Simulation summary

A nearest-neighbor P$_\text{Si}$–P$_\text{Si}$ pair in alpha-quartz SiO$_2$ (net spin 1 μB at charge -1 and 0 μB at charge -2, in a metastable form at charge -1) was studied in DD-r2SCAN (remark: one charge is never the lowest (negative U); one vibration describes it poorly; such values missed their lab check), where its HR factor, q = -1, starting at the q = -2 geometry equals 81, its effective vibrational energy ħΩ of the charge -1 state along the -1/-2 configuration coordinate equals 20 meV, its HR factor, q = -2, starting at the q = -1 geometry equals 71, its effective vibrational energy ħΩ of the charge -2 state along the -1/-2 configuration coordinate equals 26 meV and its PL FWHM (0 K, hole capture, initial charge -2) equals 0.57 eV.
(CH$_3$)$_3$CNH$_2$* → CH$_3$C(CH$_2$)(CH$_3$)NH$_2$* + H* on Ir(111) already carrying 6.8 × 10¹⁴ Cl adatoms/cm² (1.03 nm² cell) was studied in rev-vdW-DF2 (remark: this method missed its lab check on clean surfaces' barriers; any barrier to entering the layer is left out), where its E$_a$,app (from the gas-phase reactant) equals -0.78 eV.
subsurface O_i at the Si-terminated C49-TiSi$_2$(021) surface (axes a < c < b, 1.2 O atoms/nm², most stable site up to 2.37 Å deep) was studied in RPBE on rescaled rev-vdW-DF2 geometries (remark: the same calculation in rev-vdW-DF2 missed its lab check on pure metals; the real surface would probably be partly covered by its own adatoms; metastable, as a structure with a displaced host atom lies lower), where its absorption energy (O referenced to gas-phase H$_2$O − H$_2$, negative = exothermic) equals 1.47 eV and its ΔE relative to on-surface O equals 2.38 eV.
Within r2SCAN, interstitial C in MgO (space group Fm-3m) (charge +4) is found to have a diagonal element of the isotropic on-site force-constant matrix of C of 39.8 eV/Å².
the reaction Rh(EtCp)(chd)* → Rh(chd)* + (EtCp)* on Rh(211) precovered with 11.2 H per nm² (1.78 nm² cell, chd: 1,3-cyclohexadiene) was studied in harmonic transition-state theory on RPBE//rev-vdW-DF2 (remark: the saddle has no imaginary mode on a rigid slab; an earlier saddle may be higher; may be too fast, as any rise to the separated fragments isn't counted), where its log10 of the unblocked reaction probability per gas-surface encounter at 300 °C (no blocking by the layer) equals -12.2.
An O atom (bonded to H and O) of intact adsorbed H2O2 on adsorbate-free Co (0001) facet (coverage 1.19 per nm²) was studied in RPBE ΔSCF on r2SCAN+rVV10 geometries (remark: at best metastable, as a reacted form is lower), where its binding energy of the O 1s photoemission line (zero at the Fermi level, calibrated using one measured line) equals 531.61 eV.
Within PBEsol ΔSCF on HSE06 geometries, a Ga atom (bonded to 2 N at 1.95 to 1.98 Å and 1 Si at 2.44 Å; 2.3 Å from the defect's centre; 0.3 Å into the GaN from the interface at the Ga face (0001) of GaN) at an N vacancy (charge +1; 1.3 Å into the GaN from the interface at the Ga face (0001) of GaN) in a stack of GaN/SiO$_2$ heterostructure formed on the polar surfaces of GaN (remark: atoms' shifts narrowly missed their lab check; one small model of the interface; atoms move off their sites) is found to have a ΔE$_B$(Ga 2p) with respect to the mean E$_B$ inside the GaN without the defect of 0.73 eV, a gallium 2p chemical shift excluding final-state screening, referred to the average photoemission line inside the GaN without the defect of 0.73 eV and a Ga 2p core-level shift due to final-state screening, measured from the interior average of the GaN with the defect absent of 0.00 eV.
Vacancy-mediated migration of Sb in TaC (space group Fm$\bar{3}$m) (on C's site, paired with a vacancy of C) was studied in RPBE on r2SCAN geometries (remark: not checked against measurements; activation energies built on it missed their lab check), where its migration barrier in all three dimensions equals 3.61 eV and its maximum saddle-point energy of the dopant-moving jumps, with the lowest dopant–vacancy pair as zero equals 3.49 eV.
The band of the antisymmetric Ru-C stretch of C bonded to O and Ru (mixed with the skeletal bend at C bonded to three C and Ru; the higher in wavenumber of 2 such; one mode per cell) at the reacting site after the step Ru(dmbd)(CO)3 → Ru(dmbd)(CO)2* + CO (dmbd = 2,3-dimethylbutadiene) on hydroxylated alpha-Al$_2$O$_3$ (0001) carrying 15.3 × 10¹⁴ bridging OH/cm² (1.4 nm² cell) was studied in r2SCAN+rVV10 (remark: the product may have lower forms), where its mean bond length ⟨r⟩ of the stretching bonds equals 1.876 Å, its Cartesian interatomic force constant along the bond equals 11.3 eV/Å² and its proportion of the band due to the named motion equals 25 %.
Within r2SCAN+rVV10, the reaction La-O + CH3OH → La-OCH3 + H-O of one molecule with one La-O bond in amorphous-phase La$_2$Si$_2$O$_7$ (at one 2.16 Å bond picked for a low transition state and for a low product, with the attacked La bonded to 6 O, and the leaving O to 3 La at angles of 127° and 138° to the bond) (remark: this method missed its lab check on reaction energies; a learned potential made the glass; other bonds change too; the search is unsure in glasses with a metal; the attacked bond doesn't fully break) is found to have a reaction free energy (25 °C, 1 bar of each gas) of -0.56 eV, a reaction free energy (400 °C, 1 bar of each gas) of 0.12 eV and a reaction free energy (900 °C, 1 bar of each gas) of 0.99 eV.
Within r2SCAN+rVV10, the reaction MoF6 → MoF5* + F* (dissociative adsorption) on Pt(111) surface, no adsorbates or surface termination groups (1.07 nm² cell) (remark: a structure isn't fully relaxed; its electronic state is in doubt) is found to have a zero-point vibrational energy (ZPVE) correction to the adsorption energy of the reactant before it reacts of -0.01 eV.
Within PW6B95-D3(BJ)//ωB97X-D3(BJ), the gas-phase oxidative addition Ru(CH2CHCHCH2)(CO)2 + GeH4 → RuH(CH2CHCHCH2)(GeH3)(CO)2 (remark: the same calculation in ωB97M-V missed its lab check on transition metals' reaction enthalpies; a species has a lower, rearranged form) is found to have an enthalpy of reaction at 298 K of -98.4 kJ mol⁻¹.
The (100) surface plane of SiC (space group F$\bar{4}$3m) (19.6 Å slab, cut between atomic planes 1.09 Å apart, with Si outermost on one side and C on the other, reconstructed in a cell of 4.35 × 4.35 Å, on the side cut with C outermost, for the outermost C atom) was studied in r2SCAN (remark: may depend on the slab's thickness), where its QTAIM atomic charge equals -0.76 e and its shortest C-C interatomic distance equals 1.228 Å.
Within r2SCAN, Re migration along the Ti-terminated Rh(111)/TiN(111) coincidence interface (matched at 16:13 surface cells, rotated by 13.9°, TiN strained by -0.4% and -0.4%) (remark: this method missed its lab check; an idealized interface; metastable, as the host can rebuild around the defect; not relaxed in its magnetic state) is found to have an E(Re_Rh + V_Rh pair) − E(most stable Re state there) of 1.38 eV.
Within HSE06 on r2SCAN geometries, an O atom (bonded to 4 Zn at 1.92 to 2.06 Å) in amorphous InGaZnO_x (In/Ga/Zn molar ratio 1/1/2) (defect-free, quenched sample 8) (remark: such values missed their lab check; a learned potential made the glass) is found to have a ¹⁷O quadrupole coupling constant (C_Q) of -2.50 MHz.
Within PBEsol at r2SCAN's lattice, Be on Al's site next to Si on Al's site in wurtzite AlN (space group P63mc) (charge +1, Cs symmetry) is found to have a mean separation of the defect's beryllium atom from 2 neighbouring nitrogen atoms of 1.712 Å and a mean separation of the defect's silicon atom from 4 neighbouring nitrogen atoms of 1.781 Å.
one Sc atom on free-standing monolayer 1T-PtSe2 with one Pt vacancy (where it lands from above, in a periodic sheet of 47 atoms) was studied in r2SCAN+rVV10, where its top filled electronic level, measured from the vacuum level on the side where the atom sits equals -5.66 eV and its lowest unoccupied molecular orbital (LUMO) energy with respect to the vacuum on the atom's side of the sheet equals -5.58 eV.
Cu$_\text{Y}$ in cubic Y$_2$O$_3$ (space group Ia$\bar{3}$) (on the Y site with 6 O neighbours at a mean 2.28 Å, net spin 1 μB at charge +1 and 2 μB at charge 0, in a metastable form at charge 0) was studied in HSE06 + one-dimensional multiphonon theory (remark: the host also self-traps holes; such values missed their lab check badly, and real capture can be far faster), where its direct multiphonon hole capture cross-section at 300 K, charge state 0 equals 1.2e-15 cm², its direct multiphonon hole capture cross-section at 150 K, charge state 0 equals 1.9e-15 cm², its direct multiphonon hole capture cross-section at 450 K, charge state 0 equals 8.5e-16 cm², its nonradiative hole capture coefficient at 300 K, direct multiphonon emission, for a centre initially in charge state 0 equals 8.1e-09 cm³/s and its local Arrhenius activation energy of the cross-section for capturing a hole at charge 0, near 300 K equals -0.02 eV.
Zr on Ga's site in zinc-blende GaAs (space group F-43m) (charge 0, spin 1/2, about D2 symmetry, nucleus: Ga with 4 As at 2.44 to 2.46 Å, 4.05 Å from the atom with the most spin, mean of 4 alike) was studied in HSE06, where its Voronoi spin population of the atom equals 0.012 electrons, its integrated s spin density inside the atomic PAW sphere equals 0.007 electrons and its PAW-sphere p spin population of the atom equals 0.005 electrons.
A Zn atom (bonded to 5 O; to 4 O without the defect; 3.48 Å from the defect) at interstitial H (charge -1; as a hydroxyl; nearest metals Zn at 2.3 Å, Zn at 2.7 Å, Zn at 2.7 Å, Ga at 2.8 Å and In at 2.8 Å) in amorphous In-Ga-Zn oxide (In:Ga:Zn = 1:1:4) was studied in r2SCAN (remark: not checked against measurements; a learned potential made the glass; metals trap two of the electrons, and in HSE06 such forms are almost never as stable as charge +1; includes a lasting rearrangement of the glass; without the cell's charged background, about 0.2 eV higher per unit of positive charge; with the core hole its sign may differ), where its initial-state Zn 1s core-level binding energy shift relative to the Zn average in the defect-free film equals -0.12 eV and its initial-state contribution to the Zn 1s binding energy shift, referenced to the same atom with no defect present equals -0.06 eV.
The reaction NH3(g) + CH3* → NH2* + CH4(g) (exchange with a surface group; the molecule's H atom bonds to the surface group's C atom, and the rest of the molecule stays on the surface) at a surface Ga atom on otherwise clean GaN(10$\bar{1}$0) surface with a lone Mg atom in the nearest same-kind top site that isn't bonded to the site (a neighbouring N bears H, 1.32 nm² cell) was studied in r2SCAN+rVV10 (remark: not checked against measurements), where its activation energy with respect to the adsorbed reactant equals 1.57 eV, its E$_{TS}$ relative to separated reactants equals -0.07 eV and its reverse activation energy from the adsorbed products equals 0.92 eV.
A nearest-neighbor Na$_\text{Ca}$–H$_\text{i}$ pair in cubic CaF$_2$ (charge 0, C2v symmetry, local vibrational mode: the 2nd highest of 4, a bend or wag of H across its bonds to F and F) was studied in r2SCAN, where its harmonic frequency shift on replacing the defect's hydrogen with deuterium equals -436.0 1/cm and its ν(H)/ν(D) (harmonic, H → D at the defect) equals 1.401.
Within r2SCAN, an O atom (bonded to 4 In at 2.11 to 2.18 Å) (the lower in coupling of 2 such) in amorphous In-Ga mixed oxide with a molar In-to-Ga ratio of 2:1 (defect-free, quenched sample 5) (remark: such values missed their lab check; a learned potential made the glass) is found to have a ¹⁷O quadrupole coupling constant (C_Q) of 1.99 MHz and an EFG asymmetry parameter η of 0.87.
Within rev-vdW-DF2//r2SCAN+rVV10, the removal of one surface atom as CBr4(g) on diamond(100)-(2×1), with one H on each dimer atom, after replacing 7.9 H per nm² by Br (1.01 nm² cell) (remark: not checked against measurements; an upper bound) is found to have a removal energy of the most easily removed site found, with surface species providing any ligands of 8.88 eV.
Within r2SCAN, a Ga atom (bonded to 6 O; 2.74 Å from the defect) at interstitial H (charge -1; as a hydroxyl; nearest metals Ga at 2.3 Å, In at 2.6 Å, In at 2.7 Å, Ga at 2.7 Å and Ga at 2.7 Å) in amorphous In-Ga mixed oxide with a molar In-to-Ga ratio of 1:1 (remark: not checked against measurements; a learned potential made the glass; metals trap two of the electrons, and in HSE06 such forms are almost never as stable as charge +1; includes a lasting rearrangement of the glass; without the cell's charged background, about 0.2 eV higher per unit of positive charge; with the core hole its sign may differ) is found to have an initial-state Ga 1s core-level binding energy shift relative to the Ga average in the defect-free film of -0.19 eV and an initial-state contribution to the Ga 1s binding energy shift, referenced to the same atom with no defect present of 0.09 eV.
The reaction Si-H* + SiH2(NHtBu)2 → Si-NHtBu* + SiH3(NHtBu) (ligand's swap with surface hydrogen) on 2×1-reconstructed Si(100) surface with each dimer atom capped by a single hydrogen atom (1.18 nm² cell) was studied in HSE06-D3(BJ)//r2SCAN+rVV10 (remark: not checked against measurements), where its E(pre-reaction complex) − E(surface) − E(gas-phase reactant) equals -0.71 eV, its reaction energy with reactants and products at infinite separation equals 0.00 eV, its relative energy of the adsorbed product state before desorption (separated reactants = 0) equals -0.50 eV and its desorption energy of the gaseous byproduct equals 0.50 eV.
Within PBEsol, the band of the Hf-O stretch of OH bonded to Ga and Hf (mixed with the Ga-O stretch of OH bonded to Ga and Hf; one mode per cell) at the reacting site after the step O-H* + GaEt3 → O-GaEt2* + C2H6 on hydroxyl-terminated monoclinic HfO$_2$($\bar{1}$11) with 2.3 terminal and 2.3 bridged OH per nm² (1.3 nm² cell) (remark: not checked against measurements; the product may have lower forms; less sure, as it couples to atoms that were held) is found to have an IR intensity per cell with the field normal to the surface of 5.3 km/mol.
Within r2SCAN on HSE06 geometries, a nearest-neighbor Ga$_\text{Zr}$–V$_\text{O}$ pair in baddeleyite (ZrO$_2$) (charge 0, spin 1/2, on the O site with 3 Zr at a mean 2.09 Å, about C1 symmetry, nucleus: Zr with 6 O at 2.04 to 2.28 Å, 3.48 Å from the atom with the most spin) (remark: hardly checked against measurements for such a metal; this charge is never the stable one; much of the isotropic part may be the PAW potential's error; the isotropic part is numerically unsure by about 3 MHz; the orbital term is left out, and may be large; the isotropic part lacks core polarization; in a test radical the isotropic part was over 25% off the all-electron value) is found to have a ⁹¹Zr isotropic hyperfine coupling constant of -44.0 MHz.
Within PBEsol, diffusion of the N self-interstitial along the (0001) twin boundary in WC-type TaN (remark: not checked against measurements) is found to have a segregation energy relative to the same defect in bulk TaN (negative = favourable) of 0.12 eV.
A surface Cu atom (bonded to H and O, and to C of the adsorbate; 0.6 Å below the adsorbate-free surface's top heavy atom) beside reacted AlEt3 (split into C4H10Al (on Cu and O) and C2H5O (with O from the slab, with no bond to the surface)) on bare Cu2O(111) (coverage 0.81 per nm²) was studied in r2SCAN+rVV10 (remark: another termination may be more stable; the surface is metastable, as it has a lower form; other products may be lower), where its Cu–H bond length equals 1.80 Å, its Cu–O bond length equals 1.86 Å and its surface–adsorbate Cu–C bond length equals 2.23 Å.
Within CCSD(T)//ωB97X-D3(BJ), the gas-phase dissociative electron attachment e⁻ + ScCl2(OtBu) → ScCl(OtBu) + Cl⁻ (remark: not checked against measurements) is found to have a thermodynamic threshold energy at 0 K of 1.79 eV.
Mo diffusion along the (10-12)[1-210] symmetric tilt grain boundary in hcp Ru was studied in RPBE (remark: the same calculation in r2SCAN missed its lab check), where its substitutional Mo energy relative to the most stable Mo site there equals 0.00 eV and its E(Mo_Ru + V_Ru pair) − E(most stable Mo state there) equals 1.55 eV.